Simulation summary

Calculations on BaSrCoPdN (space group Imma) with DFT (r2SCAN) yield an average distance between Ba and its 2 nearest neighbours of 2.841 angstrom.
Calculations on Pd2Co2Sr3BaN2 (space group #69) with DFT (r2SCAN) yield an average distance between Ba and its 2 nearest neighbours of 2.828 angstrom.